Calculated properties

Nb3SiC in Cmcm, (130) surface plane by DFT (r2SCAN) (remark: on (130), with the saddle 0.09 eV below the gas) => energy barrier for dissociating gaseous NH3 on the surface (r²SCAN) 0.00 eV
In3Zr in I4/mmm, (001) surface plane by DFT (r2SCAN) (remark: on the ZrIn side of (001), N next to Zr, H to In and Zr) => energy barrier for dissociating gaseous NH3 on the surface (r²SCAN) 0.44 eV, dissociation barrier of adsorbed NH3 (r2SCAN) 1.52 eV, ETS for NH3 dissociation in r2SCAN 0.444 eV
GaInCu2O4 in P-3m1, (11-20) surface plane by DFT (r2SCAN) (remark: on (11−20), with the saddle 0.84 eV below the gas) => energy barrier for dissociating gaseous NH3 on the surface (r²SCAN) 0.00 eV
CoTbSi2 in Cmcm, (110) surface plane by DFT (r2SCAN) (remark: on (110), with the saddle 0.14 eV below the gas) => energy barrier for dissociating gaseous NH3 on the surface (r²SCAN) 0.00 eV
FeSr3N3 in P63/m, (10-11) surface plane by DFT (r2SCAN) (remark: on (10−11), with the saddle 0.71 eV below the gas) => energy barrier for dissociating gaseous NH3 on the surface (r²SCAN) 0.00 eV
Mg2VO3 in P-3m1, (10-12) surface by DFT (r2SCAN) (remark: on (10−12), next to V) => energy barrier for dissociating gaseous NH3 on the surface (r²SCAN) 0.24 eV, dissociation barrier of adsorbed NH3 (r2SCAN) 1.10 eV, ETS for NH3 dissociation in r2SCAN 0.24 eV, final-state energy for NH3 dissociation onto adjacent sites (r2SCAN) -1.00 eV
NaZr3N4 in R-3m, (0001) surface by DFT (r2SCAN) (remark: on (0001), with the saddle 0.41 eV below the gas) => energy barrier for dissociating gaseous NH3 on the surface (r²SCAN) 0.00 eV
Sc3As2 in Pnma, (013) surface plane by DFT (r2SCAN) (remark: on (013), with the saddle 0.59 eV below the gas) => energy barrier for dissociating gaseous NH3 on the surface (r²SCAN) 0.00 eV